Compound & System & Theory & Remark & Minimum energy thermochemically required for the reaction at 0 K [eV] \\
\hline
CH$_2$F⁺ + Cl + 2e⁻ channel in electron ionization of gaseous CH$_2$FCl & - & PBE0-D3(BJ)//ωB97X-D3(BJ) & - & 12.72 \\
the gas-phase dissociative electron attachment e⁻ + CH2FCN → CH2FC⁻ (as loosely held pieces) + N & parent molecule: fluoroacetonitrile & ωB97M-V//ωB97X-D3(BJ) & not checked against measurements & 4.42 \\
gas-phase dissociative electron attachment e⁻ + SbH2(NHMe) → SbH2⁻ + NHMe & - & ωB97M-V//ωB97X-D3(BJ) & not checked against measurements & 0.96 \\
gas-phase dissociative ionization e⁻ + AlMe(nPr) → AlMe + nPr⁺ (rearranged) + 2 e⁻ & - & B2GP-PLYP-D3(BJ)//ωB97X-D3(BJ) & not checked against measurements & 8.83 \\
gas-phase dissociative ionization e⁻ + MoO(OMe) → MoO + OCH3⁺ (rearranged) + 2 e⁻ & - & ωB97M-V//ωB97X-D3(BJ) & not checked against measurements & 11.63 \\
the gas-phase ion-pair formation e⁻ + NH2OH → H2NO⁺ + H⁻ + e⁻ & parent molecule: hydroxylamine & CCSD(T)//ωB97X-D3(BJ) & not checked against measurements & 11.58 \\
gas-phase dissociative electron attachment e⁻ + HfCp2(OMe)2 → HfCp2(OMe) + OCH3⁻ & - & r2SCAN-D4//ωB97X-D3(BJ) & not checked against measurements & 2.72 \\
dissociative electron capture by gaseous TaCl$_4$Br to give TaCl$_4$⁻ and atomic bromine & - & PBE0-D3(BJ)//ωB97X-D3(BJ) & not checked against measurements; a ground state's spin is unsure & 1.18 \\
the gas-phase dissociative ionization e⁻ + GeMe(NMe2) → Ge(NMe2) + CH3⁺ + 2 e⁻ & - & ωB97M-V//ωB97X-D3(BJ) & not checked against measurements & 12.45 \\
the gas-phase dissociative electron attachment e⁻ + IrO2Br → IrO2 + Br⁻ & - & PBE0-D3(BJ)//ωB97X-D3(BJ) & not checked against measurements & -0.21 \\
gas-phase ion-pair formation e⁻ + IrCp(chd) → IrCp⁻ + chd⁺ + e⁻ & chd: 1,3-cyclohexadiene & r2SCAN-D4//ωB97X-D3(BJ) & not checked against measurements & 11.33 \\
gas-phase dissociative ionization e⁻ + ZrEtCl3 → ZrCl3⁺ + C2H5 + 2 e⁻ & - & B2GP-PLYP-D3(BJ)//ωB97X-D3(BJ) & not checked against measurements & 10.68 \\
dissociative electron capture by gaseous AlF$_2$Br to give AlF$_2$⁻ and atomic bromine & - & r2SCAN-D4//ωB97X-D3(BJ) & not checked against measurements & 2.45 \\
gas-phase dissociative electron attachment e⁻ + Al(nPr)Cl2 → Al(nPr)Cl + Cl⁻ & - & CCSD(T)//ωB97X-D3(BJ) & not checked against measurements & 1.58 \\
gas-phase dissociative ionization e⁻ + SiMe2(nPr) → SiMe2⁺ + nPr + 2 e⁻ & - & CCSD(T)//ωB97X-D3(BJ) & not checked against measurements & 10.36 \\
gas-phase dissociative electron attachment e⁻ + PMe2(NHtBu) → PMe(NHtBu)⁻ + CH3 & - & B2GP-PLYP-D3(BJ)//ωB97X-D3(BJ) & not checked against measurements & 2.45 \\
e + RhH(CO) → CO + RhH+ + 2e (dissociative ionization, gas phase) & - & B2GP-PLYP-D3(BJ)//ωB97X-D3(BJ) & not checked against measurements & 10.79 \\
gas-phase dissociative ionization e⁻ + Rh(EtCp)(CO)2 → Rh(EtCp)(CO) + CO⁺ + 2 e⁻ & - & PBE0-D3(BJ)//ωB97X-D3(BJ) & not checked against measurements; a ground state's spin is unsure & 16.38 \\
gas-phase PF$_3$⁺ formation via e⁻ + RuH$_2$(PF$_3$)$_2$ → RuH$_2$(PF$_3$) + PF$_3$⁺ + 2e⁻ & - & ωB97M-V//ωB97X-D3(BJ) & not checked against measurements & 13.02 \\
gas-phase ion-pair formation e⁻ + MgCl(NEt2) → Mg(NEt2)⁺ (rearranged) + Cl⁻ + e⁻ & - & ωB97M-V//ωB97X-D3(BJ) & not checked against measurements & 7.89 \\
gas-phase ion-pair formation e⁻ + HfCl4(OMe2) → HfCl3(OMe2)⁺ + Cl⁻ + e⁻ & - & B2GP-PLYP-D3(BJ)//ωB97X-D3(BJ) & not checked against measurements & 7.15 \\
PbI$_2$ + I⁺ + 2e⁻ channel in the electron ionization of gas-phase PbI$_3$ & - & PBE0-D3(BJ)//ωB97X-D3(BJ) & not checked against measurements & 11.09 \\
the gas-phase dissociative ionization e⁻ + AlClI → AlCl⁺ + I + 2 e⁻ & - & ωB97M-V//ωB97X-D3(BJ) & not checked against measurements & 10.62 \\
gas-phase dissociative electron attachment e⁻ + SiMe2(OSiMe3)2 → CH3Si(O)(CH3)OSi(CH3)3 + SiMe3⁻ & parent molecule: octamethyltrisiloxane & ωB97M-V//ωB97X-D3(BJ) & not checked against measurements & 5.05 \\
gas-phase dissociative ionization e⁻ + ZrMeF3 → ZrMeF2 + F⁺ + 2 e⁻ & - & r2SCAN-D4//ωB97X-D3(BJ) & not checked against measurements & 24.36 \\
gas-phase ion-pair formation e⁻ + Hf(OMe)4(OH2) → Hf(OMe)4⁻ + H2O⁺ + e⁻ & - & ωB97M-V//ωB97X-D3(BJ) & not checked against measurements & 13.69 \\
gas-phase dissociative electron attachment e⁻ + SnH2(OMe) → SnH2 + OCH3⁻ & - & CCSD(T)//ωB97X-D3(BJ) & not checked against measurements & 0.66 \\
ionizing electron–IrCl₃(NH₂) collision producing IrCl₃ + NH₂⁺ + 2e in the gas phase & - & ωB97M-V//ωB97X-D3(BJ) & not checked against measurements & 13.64 \\
gas-phase dissociative electron attachment e⁻ + GaCl2(NMe3) → GaCl(NMe3) + Cl⁻ & - & ωB97M-V//ωB97X-D3(BJ) & not checked against measurements & -0.97 \\
Br⁻ + LuBr⁺ ion-pair channel of gas-phase LuBr$_2$ under electron impact & - & r2SCAN-D4//ωB97X-D3(BJ) & not checked against measurements & 7.69 \\
gas-phase DEA reaction YFCl$_2$ + e⁻ → YCl$_2$ + F⁻ & - & r2SCAN-D4//ωB97X-D3(BJ) & not checked against measurements & 3.50 \\
dissociative electron capture by gaseous BClI to give BI⁻ and atomic chlorine & - & ωB97M-V//ωB97X-D3(BJ) & not checked against measurements & 3.13 \\